DFT results

Formula & Case & Method & Remark & Γ-valley energy relative to the conduction band minimum in the undoped host [eV] & Shift of the Γ-point conduction band valley relative to E$_C$ after doping [eV] & Energy of the conduction-band valley on the Γ→M line at 0.94 of its length relative to the CB minimum, undoped host [eV] & Change on doping in the energy of the conduction valley at 0.94 of the way from Γ to M relative to the band edge [eV] \\
\hline
Be-substituted GaAlAs$_2$ (P-4m2, 6.25% of Ga atoms replaced, dopant density 6.8×10²⁰ cm⁻³) & ordered alloy, periodic array of neutral dopants, at the undoped r2SCAN lattice, no spin-orbit coupling & LAK on r²SCAN geometries & not checked against measurements & 0.143 & 0.003 & 0.248 & -0.003 \\